Relaxed structures from a DFT study of an adlayer of atomic Al on Rh(100)

They can include metastable forms and reference structures, such as a clean host or a free molecule. Learned potentials proposed many of the starting structures, and made any amorphous part.

A slab (AlRh80), relaxed in rev-vdW-DF2 with the first 48 atoms held:
81
Lattice="10.7803 0 0 0 10.7803 0 0 0 22.5" pbc="T T F"
Rh 0 0 6
Rh 2.695 0 6
Rh 5.39 0 6
Rh 8.085 0 6
Rh 0 2.695 6
Rh 2.695 2.695 6
Rh 5.39 2.695 6
Rh 8.085 2.695 6
Rh 0 5.39 6
Rh 2.695 5.39 6
Rh 5.39 5.39 6
Rh 8.085 5.39 6
Rh 0 8.085 6
Rh 2.695 8.085 6
Rh 5.39 8.085 6
Rh 8.085 8.085 6
Rh 1.347 1.347 7.906
Rh 4.043 1.347 7.906
Rh 6.738 1.347 7.906
Rh 9.433 1.347 7.906
Rh 1.347 4.043 7.906
Rh 4.043 4.043 7.906
Rh 6.738 4.043 7.906
Rh 9.433 4.043 7.906
Rh 1.347 6.738 7.906
Rh 4.043 6.738 7.906
Rh 6.738 6.738 7.906
Rh 9.433 6.738 7.906
Rh 1.347 9.433 7.906
Rh 4.043 9.433 7.906
Rh 6.738 9.433 7.906
Rh 9.433 9.433 7.906
Rh 0 0 9.811
Rh 2.695 0 9.811
Rh 5.39 0 9.811
Rh 8.085 0 9.811
Rh 0 2.695 9.811
Rh 2.695 2.695 9.811
Rh 5.39 2.695 9.811
Rh 8.085 2.695 9.811
Rh 0 5.39 9.811
Rh 2.695 5.39 9.811
Rh 5.39 5.39 9.811
Rh 8.085 5.39 9.811
Rh 0 8.085 9.811
Rh 2.695 8.085 9.811
Rh 5.39 8.085 9.811
Rh 8.085 8.085 9.811
Rh 4.042 1.346 11.742
Rh 9.433 1.346 11.733
Rh 1.34 1.355 11.719
Rh 6.745 1.355 11.718
Rh 1.348 4.043 11.733
Rh 4.042 4.043 11.736
Rh 6.736 4.043 11.733
Rh 9.433 4.043 11.729
Rh 1.34 6.731 11.719
Rh 4.042 6.74 11.742
Rh 6.745 6.731 11.719
Rh 9.432 6.739 11.733
Rh 1.349 9.433 11.742
Rh 6.736 9.433 11.743
Rh 9.432 9.433 11.736
Rh 4.042 9.433 11.77
Rh 2.664 0.033 13.595
Rh 5.423 0.032 13.596
Rh 8.094 0.006 13.557
Rh 10.773 0.005 13.557
Rh 0.002 2.695 13.555
Rh 2.691 2.704 13.557
Rh 5.397 2.704 13.557
Rh 8.086 2.695 13.555
Rh 0.001 5.391 13.555
Rh 2.691 5.382 13.557
Rh 5.397 5.382 13.557
Rh 8.086 5.391 13.555
Rh 2.664 8.054 13.595
Rh 5.423 8.053 13.596
Rh 8.094 8.081 13.557
Rh 10.773 8.08 13.557
Al 4.043 9.433 15.099

A slab (Al4Rh80), relaxed in rev-vdW-DF2 with the first 48 atoms held:
84
Lattice="10.7803 0 0 0 10.7803 0 0 0 22.5" pbc="T T F"
Rh 0 0 6
Rh 2.695 0 6
Rh 5.39 0 6
Rh 8.085 0 6
Rh 0 2.695 6
Rh 2.695 2.695 6
Rh 5.39 2.695 6
Rh 8.085 2.695 6
Rh 0 5.39 6
Rh 2.695 5.39 6
Rh 5.39 5.39 6
Rh 8.085 5.39 6
Rh 0 8.085 6
Rh 2.695 8.085 6
Rh 5.39 8.085 6
Rh 8.085 8.085 6
Rh 1.347 1.347 7.906
Rh 4.043 1.347 7.906
Rh 6.738 1.347 7.906
Rh 9.433 1.347 7.906
Rh 1.347 4.043 7.906
Rh 4.043 4.043 7.906
Rh 6.738 4.043 7.906
Rh 9.433 4.043 7.906
Rh 1.347 6.738 7.906
Rh 4.043 6.738 7.906
Rh 6.738 6.738 7.906
Rh 9.433 6.738 7.906
Rh 1.347 9.433 7.906
Rh 4.043 9.433 7.906
Rh 6.738 9.433 7.906
Rh 9.433 9.433 7.906
Rh 0 0 9.811
Rh 2.695 0 9.811
Rh 5.39 0 9.811
Rh 8.085 0 9.811
Rh 0 2.695 9.811
Rh 2.695 2.695 9.811
Rh 5.39 2.695 9.811
Rh 8.085 2.695 9.811
Rh 0 5.39 9.811
Rh 2.695 5.39 9.811
Rh 5.39 5.39 9.811
Rh 8.085 5.39 9.811
Rh 0 8.085 9.811
Rh 2.695 8.085 9.811
Rh 5.39 8.085 9.811
Rh 8.085 8.085 9.811
Rh 1.357 1.349 11.709
Rh 4.043 1.348 11.717
Rh 6.728 1.346 11.71
Rh 1.357 4.043 11.709
Rh 4.042 4.043 11.718
Rh 6.727 4.041 11.71
Rh 1.358 6.738 11.709
Rh 4.042 6.738 11.718
Rh 6.727 6.737 11.71
Rh 1.358 9.433 11.709
Rh 4.043 9.433 11.717
Rh 6.727 9.432 11.71
Rh 9.431 1.348 11.778
Rh 9.432 4.043 11.778
Rh 9.432 6.737 11.777
Rh 9.432 9.433 11.778
Rh 2.716 0.001 13.542
Rh 5.37 -0.001 13.543
Rh 2.716 2.696 13.543
Rh 5.37 2.694 13.543
Rh 2.716 5.391 13.542
Rh 5.371 5.389 13.543
Rh 2.716 8.086 13.543
Rh 5.371 8.084 13.543
Rh 0.09 0 13.643
Rh 7.996 0 13.646
Rh 0.09 2.695 13.644
Rh 7.997 2.696 13.646
Rh 0.09 5.389 13.644
Rh 7.997 5.391 13.646
Rh 0.089 8.085 13.644
Rh 7.998 8.086 13.646
Al 9.434 1.346 15.13
Al 9.433 4.042 15.13
Al 9.433 6.738 15.128
Al 9.435 9.434 15.132

A slab (Al4Rh80), relaxed in rev-vdW-DF2 with the first 48 atoms held:
84
Lattice="10.7803 0 0 0 10.7803 0 0 0 22.5" pbc="T T F"
Rh 0 0 6
Rh 2.695 0 6
Rh 5.39 0 6
Rh 8.085 0 6
Rh 0 2.695 6
Rh 2.695 2.695 6
Rh 5.39 2.695 6
Rh 8.085 2.695 6
Rh 0 5.39 6
Rh 2.695 5.39 6
Rh 5.39 5.39 6
Rh 8.085 5.39 6
Rh 0 8.085 6
Rh 2.695 8.085 6
Rh 5.39 8.085 6
Rh 8.085 8.085 6
Rh 1.347 1.347 7.906
Rh 4.043 1.347 7.906
Rh 6.738 1.347 7.906
Rh 9.433 1.347 7.906
Rh 1.347 4.043 7.906
Rh 4.043 4.043 7.906
Rh 6.738 4.043 7.906
Rh 9.433 4.043 7.906
Rh 1.347 6.738 7.906
Rh 4.043 6.738 7.906
Rh 6.738 6.738 7.906
Rh 9.433 6.738 7.906
Rh 1.347 9.433 7.906
Rh 4.043 9.433 7.906
Rh 6.738 9.433 7.906
Rh 9.433 9.433 7.906
Rh 0 0 9.811
Rh 2.695 0 9.811
Rh 5.39 0 9.811
Rh 8.085 0 9.811
Rh 0 2.695 9.811
Rh 2.695 2.695 9.811
Rh 5.39 2.695 9.811
Rh 8.085 2.695 9.811
Rh 0 5.39 9.811
Rh 2.695 5.39 9.811
Rh 5.39 5.39 9.811
Rh 8.085 5.39 9.811
Rh 0 8.085 9.811
Rh 2.695 8.085 9.811
Rh 5.39 8.085 9.811
Rh 8.085 8.085 9.811
Rh 1.371 1.348 11.728
Rh 4.042 1.347 11.728
Rh 6.718 1.347 11.697
Rh 1.351 4.034 11.732
Rh 6.733 4.039 11.719
Rh 4.05 4.052 11.708
Rh 1.348 6.738 11.72
Rh 4.04 6.738 11.723
Rh 6.733 6.738 11.715
Rh 1.351 9.441 11.732
Rh 4.05 9.423 11.708
Rh 6.733 9.436 11.719
Rh 9.442 1.347 11.756
Rh 9.425 4.053 11.757
Rh 9.43 6.738 11.779
Rh 9.425 9.422 11.757
Rh 5.394 0 13.543
Rh 5.394 2.695 13.543
Rh 2.713 5.396 13.548
Rh 5.365 5.39 13.545
Rh 2.713 8.08 13.548
Rh 5.365 8.085 13.545
Rh 0.02 0.003 13.63
Rh 8.039 0.031 13.578
Rh 0.02 2.692 13.63
Rh 2.742 2.724 13.584
Rh 8.038 2.664 13.578
Rh 2.742 10.751 13.584
Rh 0.072 5.385 13.653
Rh 7.997 5.375 13.657
Rh 0.072 8.09 13.653
Rh 7.997 8.1 13.657
Al 1.413 1.348 15.133
Al 9.405 3.963 15.133
Al 9.423 6.738 15.128
Al 9.405 9.513 15.133

A slab (Al4Rh80), relaxed in rev-vdW-DF2 with the first 48 atoms held:
84
Lattice="10.7803 0 0 0 10.7803 0 0 0 22.5" pbc="T T F"
Rh 0 0 6
Rh 2.695 0 6
Rh 5.39 0 6
Rh 8.085 0 6
Rh 0 2.695 6
Rh 2.695 2.695 6
Rh 5.39 2.695 6
Rh 8.085 2.695 6
Rh 0 5.39 6
Rh 2.695 5.39 6
Rh 5.39 5.39 6
Rh 8.085 5.39 6
Rh 0 8.085 6
Rh 2.695 8.085 6
Rh 5.39 8.085 6
Rh 8.085 8.085 6
Rh 1.347 1.347 7.906
Rh 4.043 1.347 7.906
Rh 6.738 1.347 7.906
Rh 9.433 1.347 7.906
Rh 1.347 4.043 7.906
Rh 4.043 4.043 7.906
Rh 6.738 4.043 7.906
Rh 9.433 4.043 7.906
Rh 1.347 6.738 7.906
Rh 4.043 6.738 7.906
Rh 6.738 6.738 7.906
Rh 9.433 6.738 7.906
Rh 1.347 9.433 7.906
Rh 4.043 9.433 7.906
Rh 6.738 9.433 7.906
Rh 9.433 9.433 7.906
Rh 0 0 9.811
Rh 2.695 0 9.811
Rh 5.39 0 9.811
Rh 8.085 0 9.811
Rh 0 2.695 9.811
Rh 2.695 2.695 9.811
Rh 5.39 2.695 9.811
Rh 8.085 2.695 9.811
Rh 0 5.39 9.811
Rh 2.695 5.39 9.811
Rh 5.39 5.39 9.811
Rh 8.085 5.39 9.811
Rh 0 8.085 9.811
Rh 2.695 8.085 9.811
Rh 5.39 8.085 9.811
Rh 8.085 8.085 9.811
Rh 4.045 1.344 11.722
Rh 6.736 1.349 11.724
Rh 1.354 1.352 11.717
Rh 1.37 4.041 11.689
Rh 4.033 4.028 11.703
Rh 9.434 4.041 11.732
Rh 6.722 4.05 11.709
Rh 1.35 6.736 11.722
Rh 4.045 6.738 11.728
Rh 1.35 9.434 11.717
Rh 4.035 9.442 11.709
Rh 6.74 9.425 11.73
Rh 9.433 1.346 11.768
Rh 6.731 6.733 11.755
Rh 9.429 6.743 11.782
Rh 9.438 9.438 11.769
Rh 5.371 0.004 13.547
Rh 2.704 2.699 13.542
Rh 5.378 2.687 13.543
Rh 2.691 5.381 13.538
Rh 2.706 8.089 13.543
Rh 2.72 10.779 13.544
Rh 0.044 2.733 13.573
Rh 8.044 2.718 13.575
Rh 0.054 5.349 13.571
Rh 5.335 5.34 13.577
Rh 5.341 8.113 13.585
Rh 0.09 0.028 13.654
Rh 8.015 0.022 13.661
Rh 8.063 5.33 13.659
Rh 0.085 8.084 13.665
Rh 8.033 8.109 13.722
Al 9.444 1.463 15.12
Al 9.516 6.637 15.127
Al 6.597 6.687 15.141
Al 9.48 9.469 15.147

A slab (Al4Rh80), relaxed in rev-vdW-DF2 with the first 48 atoms held:
84
Lattice="10.7803 0 0 0 10.7803 0 0 0 22.5" pbc="T T F"
Rh 0 0 6
Rh 2.695 0 6
Rh 5.39 0 6
Rh 8.085 0 6
Rh 0 2.695 6
Rh 2.695 2.695 6
Rh 5.39 2.695 6
Rh 8.085 2.695 6
Rh 0 5.39 6
Rh 2.695 5.39 6
Rh 5.39 5.39 6
Rh 8.085 5.39 6
Rh 0 8.085 6
Rh 2.695 8.085 6
Rh 5.39 8.085 6
Rh 8.085 8.085 6
Rh 1.347 1.347 7.906
Rh 4.043 1.347 7.906
Rh 6.738 1.347 7.906
Rh 9.433 1.347 7.906
Rh 1.347 4.043 7.906
Rh 4.043 4.043 7.906
Rh 6.738 4.043 7.906
Rh 9.433 4.043 7.906
Rh 1.347 6.738 7.906
Rh 4.043 6.738 7.906
Rh 6.738 6.738 7.906
Rh 9.433 6.738 7.906
Rh 1.347 9.433 7.906
Rh 4.043 9.433 7.906
Rh 6.738 9.433 7.906
Rh 9.433 9.433 7.906
Rh 0 0 9.811
Rh 2.695 0 9.811
Rh 5.39 0 9.811
Rh 8.085 0 9.811
Rh 0 2.695 9.811
Rh 2.695 2.695 9.811
Rh 5.39 2.695 9.811
Rh 8.085 2.695 9.811
Rh 0 5.39 9.811
Rh 2.695 5.39 9.811
Rh 5.39 5.39 9.811
Rh 8.085 5.39 9.811
Rh 0 8.085 9.811
Rh 2.695 8.085 9.811
Rh 5.39 8.085 9.811
Rh 8.085 8.085 9.811
Rh 4.04 1.344 11.707
Rh 6.737 1.349 11.731
Rh 9.436 1.343 11.707
Rh 1.347 4.043 11.739
Rh 4.069 4.043 11.704
Rh 9.406 4.043 11.705
Rh 4.04 6.742 11.708
Rh 6.738 6.736 11.731
Rh 9.436 6.742 11.707
Rh 4.044 9.433 11.717
Rh 6.738 9.433 11.72
Rh 9.431 9.433 11.718
Rh 1.347 1.343 11.771
Rh 6.737 4.043 11.762
Rh 1.347 6.743 11.771
Rh 1.346 9.433 11.782
Rh 5.412 8.097 13.548
Rh 8.068 8.096 13.546
Rh 5.411 10.77 13.548
Rh 8.067 10.768 13.546
Rh 2.728 2.729 13.576
Rh 5.365 2.664 13.585
Rh 8.11 2.663 13.586
Rh 10.747 2.729 13.574
Rh 2.728 5.356 13.576
Rh 5.365 5.422 13.585
Rh 8.111 5.421 13.586
Rh 10.747 5.357 13.574
Rh 2.782 0.02 13.66
Rh 10.692 0.022 13.661
Rh 2.783 8.064 13.66
Rh 10.692 8.065 13.661
Al 1.346 1.442 15.114
Al 6.738 4.043 15.092
Al 1.346 6.643 15.114
Al 1.346 9.433 15.105

A slab (Al6Rh80), relaxed in rev-vdW-DF2 with the first 48 atoms held:
86
Lattice="10.7803 0 0 0 10.7803 0 0 0 22.5" pbc="T T F"
Rh 0 0 6
Rh 2.695 0 6
Rh 5.39 0 6
Rh 8.085 0 6
Rh 0 2.695 6
Rh 2.695 2.695 6
Rh 5.39 2.695 6
Rh 8.085 2.695 6
Rh 0 5.39 6
Rh 2.695 5.39 6
Rh 5.39 5.39 6
Rh 8.085 5.39 6
Rh 0 8.085 6
Rh 2.695 8.085 6
Rh 5.39 8.085 6
Rh 8.085 8.085 6
Rh 1.347 1.347 7.906
Rh 4.043 1.347 7.906
Rh 6.738 1.347 7.906
Rh 9.433 1.347 7.906
Rh 1.347 4.043 7.906
Rh 4.043 4.043 7.906
Rh 6.738 4.043 7.906
Rh 9.433 4.043 7.906
Rh 1.347 6.738 7.906
Rh 4.043 6.738 7.906
Rh 6.738 6.738 7.906
Rh 9.433 6.738 7.906
Rh 1.347 9.433 7.906
Rh 4.043 9.433 7.906
Rh 6.738 9.433 7.906
Rh 9.433 9.433 7.906
Rh 0 0 9.811
Rh 2.695 0 9.811
Rh 5.39 0 9.811
Rh 8.085 0 9.811
Rh 0 2.695 9.811
Rh 2.695 2.695 9.811
Rh 5.39 2.695 9.811
Rh 8.085 2.695 9.811
Rh 0 5.39 9.811
Rh 2.695 5.39 9.811
Rh 5.39 5.39 9.811
Rh 8.085 5.39 9.811
Rh 0 8.085 9.811
Rh 2.695 8.085 9.811
Rh 5.39 8.085 9.811
Rh 8.085 8.085 9.811
Rh 1.367 1.348 11.744
Rh 6.724 1.348 11.714
Rh 1.35 4.039 11.712
Rh 4.046 4.047 11.713
Rh 6.736 4.056 11.688
Rh 1.352 6.738 11.712
Rh 4.037 6.738 11.713
Rh 6.724 6.738 11.701
Rh 1.35 9.437 11.712
Rh 4.046 9.429 11.713
Rh 6.736 9.419 11.688
Rh 4.043 1.348 11.758
Rh 9.439 1.347 11.775
Rh 9.428 4.054 11.756
Rh 9.432 6.738 11.768
Rh 9.428 9.422 11.756
Rh 2.71 5.41 13.54
Rh 5.37 5.399 13.536
Rh 2.71 8.066 13.54
Rh 5.37 8.076 13.535
Rh 5.419 2.736 13.563
Rh 8.02 2.708 13.625
Rh 2.722 2.77 13.645
Rh 0.072 5.391 13.642
Rh 7.992 5.392 13.631
Rh 0.072 8.085 13.642
Rh 7.993 8.084 13.631
Rh 2.722 10.705 13.645
Rh 5.419 10.74 13.563
Rh 8.02 10.767 13.625
Rh 0.041 2.725 13.692
Rh 0.041 10.75 13.692
Al 4.17 1.348 15.12
Al 9.42 6.738 15.137
Al 1.426 1.348 15.177
Al 9.325 1.347 15.168
Al 9.385 4.071 15.169
Al 9.385 9.404 15.169

A slab (Al6Rh80), relaxed in rev-vdW-DF2 with the first 48 atoms held:
86
Lattice="10.7803 0 0 0 10.7803 0 0 0 22.5" pbc="T T F"
Rh 0 0 6
Rh 2.695 0 6
Rh 5.39 0 6
Rh 8.085 0 6
Rh 0 2.695 6
Rh 2.695 2.695 6
Rh 5.39 2.695 6
Rh 8.085 2.695 6
Rh 0 5.39 6
Rh 2.695 5.39 6
Rh 5.39 5.39 6
Rh 8.085 5.39 6
Rh 0 8.085 6
Rh 2.695 8.085 6
Rh 5.39 8.085 6
Rh 8.085 8.085 6
Rh 1.347 1.347 7.906
Rh 4.043 1.347 7.906
Rh 6.738 1.347 7.906
Rh 9.433 1.347 7.906
Rh 1.347 4.043 7.906
Rh 4.043 4.043 7.906
Rh 6.738 4.043 7.906
Rh 9.433 4.043 7.906
Rh 1.347 6.738 7.906
Rh 4.043 6.738 7.906
Rh 6.738 6.738 7.906
Rh 9.433 6.738 7.906
Rh 1.347 9.433 7.906
Rh 4.043 9.433 7.906
Rh 6.738 9.433 7.906
Rh 9.433 9.433 7.906
Rh 0 0 9.811
Rh 2.695 0 9.811
Rh 5.39 0 9.811
Rh 8.085 0 9.811
Rh 0 2.695 9.811
Rh 2.695 2.695 9.811
Rh 5.39 2.695 9.811
Rh 8.085 2.695 9.811
Rh 0 5.39 9.811
Rh 2.695 5.39 9.811
Rh 5.39 5.39 9.811
Rh 8.085 5.39 9.811
Rh 0 8.085 9.811
Rh 2.695 8.085 9.811
Rh 5.39 8.085 9.811
Rh 8.085 8.085 9.811
Rh 1.359 1.348 11.715
Rh 6.726 1.348 11.716
Rh 1.346 4.043 11.686
Rh 4.042 4.043 11.735
Rh 6.74 4.042 11.686
Rh 1.36 6.738 11.715
Rh 6.725 6.737 11.716
Rh 1.345 9.433 11.686
Rh 4.042 9.433 11.734
Rh 6.741 9.432 11.685
Rh 4.042 1.348 11.755
Rh 9.432 1.347 11.77
Rh 9.431 4.042 11.771
Rh 4.042 6.737 11.754
Rh 9.432 6.737 11.77
Rh 9.432 9.433 11.771
Rh 0.07 2.697 13.634
Rh 2.679 2.718 13.576
Rh 5.407 2.717 13.577
Rh 8.015 2.699 13.636
Rh 0.07 5.386 13.634
Rh 2.68 5.369 13.575
Rh 5.407 5.367 13.577
Rh 8.015 5.387 13.635
Rh 0.07 8.087 13.634
Rh 2.679 8.108 13.575
Rh 5.407 8.107 13.575
Rh 8.015 8.088 13.636
Rh 0.07 10.776 13.635
Rh 2.678 10.759 13.575
Rh 5.407 10.758 13.576
Rh 8.015 10.778 13.636
Al 4.044 1.348 15.1
Al 9.433 1.348 15.14
Al 9.432 4.043 15.149
Al 4.044 6.738 15.1
Al 9.433 6.737 15.141
Al 9.432 9.433 15.149

A slab (Al6Rh80), relaxed in rev-vdW-DF2 with the first 48 atoms held:
86
Lattice="10.7803 0 0 0 10.7803 0 0 0 22.5" pbc="T T F"
Rh 0 0 6
Rh 2.695 0 6
Rh 5.39 0 6
Rh 8.085 0 6
Rh 0 2.695 6
Rh 2.695 2.695 6
Rh 5.39 2.695 6
Rh 8.085 2.695 6
Rh 0 5.39 6
Rh 2.695 5.39 6
Rh 5.39 5.39 6
Rh 8.085 5.39 6
Rh 0 8.085 6
Rh 2.695 8.085 6
Rh 5.39 8.085 6
Rh 8.085 8.085 6
Rh 1.347 1.347 7.906
Rh 4.043 1.347 7.906
Rh 6.738 1.347 7.906
Rh 9.433 1.347 7.906
Rh 1.347 4.043 7.906
Rh 4.043 4.043 7.906
Rh 6.738 4.043 7.906
Rh 9.433 4.043 7.906
Rh 1.347 6.738 7.906
Rh 4.043 6.738 7.906
Rh 6.738 6.738 7.906
Rh 9.433 6.738 7.906
Rh 1.347 9.433 7.906
Rh 4.043 9.433 7.906
Rh 6.738 9.433 7.906
Rh 9.433 9.433 7.906
Rh 0 0 9.811
Rh 2.695 0 9.811
Rh 5.39 0 9.811
Rh 8.085 0 9.811
Rh 0 2.695 9.811
Rh 2.695 2.695 9.811
Rh 5.39 2.695 9.811
Rh 8.085 2.695 9.811
Rh 0 5.39 9.811
Rh 2.695 5.39 9.811
Rh 5.39 5.39 9.811
Rh 8.085 5.39 9.811
Rh 0 8.085 9.811
Rh 2.695 8.085 9.811
Rh 5.39 8.085 9.811
Rh 8.085 8.085 9.811
Rh 1.353 1.346 11.744
Rh 6.732 1.347 11.716
Rh 1.344 4.042 11.713
Rh 4.043 4.042 11.716
Rh 6.745 4.056 11.693
Rh 1.341 6.732 11.705
Rh 4.04 6.735 11.721
Rh 6.746 6.732 11.692
Rh 1.369 9.44 11.709
Rh 4.049 9.423 11.747
Rh 6.715 9.426 11.685
Rh 9.432 9.429 11.724
Rh 4.04 1.343 11.771
Rh 9.434 1.353 11.766
Rh 9.425 4.057 11.755
Rh 9.435 6.739 11.762
Rh 2.71 5.394 13.542
Rh 5.371 5.385 13.535
Rh 5.419 2.748 13.562
Rh 8.019 2.693 13.643
Rh 7.994 5.42 13.646
Rh 2.676 8.034 13.577
Rh 5.431 8.028 13.566
Rh 0.036 8.114 13.567
Rh 8.055 8.126 13.563
Rh 8.057 10.742 13.555
Rh 10.774 10.73 13.644
Rh 0.018 2.726 13.676
Rh 2.696 2.764 13.656
Rh 0.072 5.411 13.652
Rh 2.677 10.724 13.703
Rh 5.454 10.759 13.65
Al 4.151 1.426 15.13
Al 9.382 4.083 15.145
Al 9.427 6.846 15.113
Al 4.096 9.299 15.134
Al 1.348 1.347 15.187
Al 9.321 1.251 15.155

A slab (Al6Rh80), relaxed in rev-vdW-DF2 with the first 48 atoms held:
86
Lattice="10.7803 0 0 0 10.7803 0 0 0 22.5" pbc="T T F"
Rh 0 0 6
Rh 2.695 0 6
Rh 5.39 0 6
Rh 8.085 0 6
Rh 0 2.695 6
Rh 2.695 2.695 6
Rh 5.39 2.695 6
Rh 8.085 2.695 6
Rh 0 5.39 6
Rh 2.695 5.39 6
Rh 5.39 5.39 6
Rh 8.085 5.39 6
Rh 0 8.085 6
Rh 2.695 8.085 6
Rh 5.39 8.085 6
Rh 8.085 8.085 6
Rh 1.347 1.347 7.906
Rh 4.043 1.347 7.906
Rh 6.738 1.347 7.906
Rh 9.433 1.347 7.906
Rh 1.347 4.043 7.906
Rh 4.043 4.043 7.906
Rh 6.738 4.043 7.906
Rh 9.433 4.043 7.906
Rh 1.347 6.738 7.906
Rh 4.043 6.738 7.906
Rh 6.738 6.738 7.906
Rh 9.433 6.738 7.906
Rh 1.347 9.433 7.906
Rh 4.043 9.433 7.906
Rh 6.738 9.433 7.906
Rh 9.433 9.433 7.906
Rh 0 0 9.811
Rh 2.695 0 9.811
Rh 5.39 0 9.811
Rh 8.085 0 9.811
Rh 0 2.695 9.811
Rh 2.695 2.695 9.811
Rh 5.39 2.695 9.811
Rh 8.085 2.695 9.811
Rh 0 5.39 9.811
Rh 2.695 5.39 9.811
Rh 5.39 5.39 9.811
Rh 8.085 5.39 9.811
Rh 0 8.085 9.811
Rh 2.695 8.085 9.811
Rh 5.39 8.085 9.811
Rh 8.085 8.085 9.811
Rh 1.359 1.346 11.71
Rh 4.032 1.335 11.738
Rh 6.725 1.357 11.732
Rh 1.351 4.05 11.697
Rh 4.046 4.037 11.733
Rh 6.732 4.051 11.723
Rh 1.358 6.737 11.706
Rh 4.035 6.746 11.701
Rh 6.736 6.732 11.719
Rh 1.353 9.424 11.688
Rh 4.046 9.433 11.724
Rh 6.74 9.426 11.7
Rh 9.432 1.345 11.758
Rh 9.429 4.048 11.78
Rh 9.438 6.745 11.761
Rh 9.433 9.432 11.768
Rh 2.705 5.396 13.537
Rh 2.716 8.07 13.537
Rh 5.375 8.083 13.539
Rh 0.067 -0.001 13.62
Rh 8.023 0.002 13.636
Rh 0.066 2.683 13.63
Rh 2.668 2.717 13.569
Rh 5.366 2.689 13.625
Rh 0.092 5.401 13.642
Rh 5.342 5.436 13.573
Rh 0.093 8.098 13.633
Rh 8.01 8.098 13.644
Rh 2.675 10.74 13.572
Rh 5.399 10.739 13.575
Rh 8.036 2.678 13.704
Rh 8.025 5.421 13.712
Al 4.009 1.316 15.112
Al 9.473 1.326 15.175
Al 9.525 4.048 15.158
Al 6.578 4.072 15.183
Al 9.483 6.769 15.154
Al 9.442 9.434 15.153

A slab (Al8Rh80), relaxed in rev-vdW-DF2 with the first 48 atoms held:
88
Lattice="10.7803 0 0 0 10.7803 0 0 0 22.5" pbc="T T F"
Rh 0 0 6
Rh 2.695 0 6
Rh 5.39 0 6
Rh 8.085 0 6
Rh 0 2.695 6
Rh 2.695 2.695 6
Rh 5.39 2.695 6
Rh 8.085 2.695 6
Rh 0 5.39 6
Rh 2.695 5.39 6
Rh 5.39 5.39 6
Rh 8.085 5.39 6
Rh 0 8.085 6
Rh 2.695 8.085 6
Rh 5.39 8.085 6
Rh 8.085 8.085 6
Rh 1.347 1.347 7.906
Rh 4.043 1.347 7.906
Rh 6.738 1.347 7.906
Rh 9.433 1.347 7.906
Rh 1.347 4.043 7.906
Rh 4.043 4.043 7.906
Rh 6.738 4.043 7.906
Rh 9.433 4.043 7.906
Rh 1.347 6.738 7.906
Rh 4.043 6.738 7.906
Rh 6.738 6.738 7.906
Rh 9.433 6.738 7.906
Rh 1.347 9.433 7.906
Rh 4.043 9.433 7.906
Rh 6.738 9.433 7.906
Rh 9.433 9.433 7.906
Rh 0 0 9.811
Rh 2.695 0 9.811
Rh 5.39 0 9.811
Rh 8.085 0 9.811
Rh 0 2.695 9.811
Rh 2.695 2.695 9.811
Rh 5.39 2.695 9.811
Rh 8.085 2.695 9.811
Rh 0 5.39 9.811
Rh 2.695 5.39 9.811
Rh 5.39 5.39 9.811
Rh 8.085 5.39 9.811
Rh 0 8.085 9.811
Rh 2.695 8.085 9.811
Rh 5.39 8.085 9.811
Rh 8.085 8.085 9.811
Rh 4.043 1.347 11.688
Rh 9.433 1.347 11.688
Rh 4.043 4.042 11.688
Rh 9.433 4.042 11.688
Rh 4.043 6.737 11.688
Rh 9.433 6.737 11.688
Rh 4.043 9.432 11.688
Rh 9.433 9.432 11.688
Rh 1.347 1.348 11.762
Rh 6.737 1.348 11.762
Rh 1.347 4.043 11.762
Rh 6.737 4.043 11.762
Rh 1.347 6.738 11.762
Rh 6.737 6.738 11.762
Rh 1.347 9.433 11.762
Rh 6.737 9.433 11.762
Rh 2.752 0 13.62
Rh 5.334 0.001 13.62
Rh 8.141 0 13.62
Rh 10.725 0.001 13.62
Rh 2.752 2.695 13.62
Rh 5.334 2.696 13.62
Rh 8.141 2.695 13.62
Rh 10.725 2.696 13.62
Rh 2.752 5.39 13.62
Rh 5.334 5.391 13.62
Rh 8.141 5.39 13.62
Rh 10.725 5.391 13.62
Rh 2.752 8.085 13.62
Rh 5.334 8.086 13.62
Rh 8.141 8.085 13.62
Rh 10.725 8.086 13.62
Al 1.347 1.348 15.15
Al 1.346 4.043 15.15
Al 6.738 4.043 15.15
Al 1.347 6.738 15.15
Al 1.346 9.433 15.15
Al 6.738 9.433 15.15
Al 6.737 1.348 15.15
Al 6.737 6.738 15.15
